DFT results

According to MACE-MPA-0+D3(BJ) (machine-learned potential), Na3S2O (P3) has a volume per atom of 18.5 Å³ per atom.

According to PBEsol, iron(III) oxide(10-11) (R-3c) (d_slab = 7.8 Å) has a mean NN distance of 1.822 angstrom, a height difference between the highest and lowest nuclei in the film of 7.409 angstrom and a minimum atomic pair distance r_min of 1.753 angstrom.

According to PBEsol+D3(BJ), the (10-10) surface of AlIn2Ga3As6 (P31m) (12.3 Å film) has an electron affinity (EA) of 3.99 eV.

At the LDA level, Ge2Sb2Se5 (Cm) shows a formation energy from the elements of -0.21 eV/atom.

At the LDA level, the (100) surface of Pt2Mo-type VNi2 (Immm) (7.5 Å film) (remark: doubtful: it includes the strain energy of another functional's geometry) shows a γ_surf of 3.21 J/m².

According to LDA, TiSi2-type titanium digermanide(100) (d_slab = 4.9 Å) has an electron work function of 4.88 eV.

At the HSE06 level, MgP2TiS6 (C2) (remark: not the ground state) shows a magnetization M of 0.20 μB/atom.

At the BLYP level, intermetallic LiSc(100) (P4/nmm) (d_slab = 8.0 Å) shows an electron work function of 1.96 eV.